Calculated properties

bare Ru(0001) versus α-cristobalite SiO2(101) with 4.9 single silanols per nm², initial uptake of bis(ethylcyclopentadienyl)ruthenium after the inhibitor (dimethylamino)trimethylsilane (100 Pa; a layer with a one-molecule gap in each cell wherever it stays), precursor at 10 Pa; transition-state theory on r²SCAN+rVV10 (no better than guessing on published processes) (remark: this method missed its lab check on sticking probabilities; first steps on ideal surfaces, not a film's selectivity; this approach missed its lab check on selectivity; uptake on Ru(0001) may be too high; uptake on hydroxylated cristobalite is rough); log10 of the uptake rate on Ru(0001) over that on hydroxylated cristobalite (150 °C): 27.2; log10 of the uptake rate on Ru(0001) over that on hydroxylated cristobalite (250 °C): 23.4; log10 of the uptake rate on Ru(0001) over that on hydroxylated cristobalite (350 °C): 20.8